DFT results

PET-OMat-S (machine-learned potential) gives selenium on the chlorine site (Se_{Cl}) in a sheet of CaZnAsCl (1 in 8) a substitutional energy of 2.20 eV.